crystal	symmetry	method	remark	result
SnNd2S5	Pbam, No. 55	HSE06	4f levels left out	computed minimum direct energy gap 0.72 eV
Y3CSe2	Fddd, No. 70	r²SCAN	-	Y 4d projected DOS at the Fermi level (states/eV per Y atom) 0.47; C 2p projected DOS at the Fermi level (states/eV per C atom) 0.065; Se 4p projected DOS at the Fermi level (states/eV per Se atom) 0.053
NbFeSr2O6	Fm-3m, No. 225	r2SCAN+U	-	magnetic moment per atom 0.00 μ_B/atom
TaHfScO6	P4_2nm, No. 102	r²SCAN	-	main component V_zz of the EFG tensor at Sc 2.21 ×10²¹ V/m²; asymmetry parameter η of the Sc EFG tensor 0.15; abs(C_Q) for Sc 11.8 MHz; Sc NQR frequency ν_NQR (highest line) 2.52 MHz; main component V_zz of the EFG tensor at Hf 14.5 ×10²¹ V/m²; asymmetry parameter η of the Hf EFG tensor 0.66
SnPt2Gd	P6_3/mmc, No. 194	r²SCAN	-	d(log moment)/d(log volume) 0.03; K 135 GPa
Y5InSn2	I4/mcm	r²SCAN	metallic, and in good metals electrons carry most of the heat	B/G 1.51; P-wave velocity V_P 4.35 km/s; speed of sound (transverse waves) 2.58 km/s; mean sound speed 2.86 km/s; Debye temperature 277 K; κ_ph,min 0.56 W/mK
GaNaRb2As2	Ibam, No. 72	r2SCAN+rVV10	-	Ga–As nearest-neighbor distance 2.55 Å; Na–As nearest-neighbor distance 2.95 Å; Rb–As nearest-neighbor distance 3.41 Å
Ru4VNb5	C2/m, No. 12	r²SCAN	-	elastic stiffness constant C44 103 GPa; elastic stiffness constant C55 92.3 GPa; elastic stiffness constant C66 83.4 GPa; elastic stiffness constant C15 -7.8 GPa; elastic stiffness constant C25 6.4 GPa; elastic stiffness constant C35 3.9 GPa